Calculated properties

[RPBE//rev-vdW-DF2] reaction Ru(C6H6)(tmm)* → Ru(CH2C(CH)CH2)(C6H6)* + H* on Ru(0001), tmm: trimethylenemethane: ETS − E(gas-phase reactant) = 0.59 eV
[RPBE//rev-vdW-DF2] reaction MoH2Cp2* → MoH2(cyclo[CCHCHCHCH])(Cp)* + H* on Mo(110) precovered with 11.4 NH per nm², 1.75 nm² cell (remark: the layer rearranges into a higher form than its reference, and a lower one may exist; the barrier may be too low, as DFT didn't follow the whole path): ETS − E(gas-phase reactant) = 3.23 eV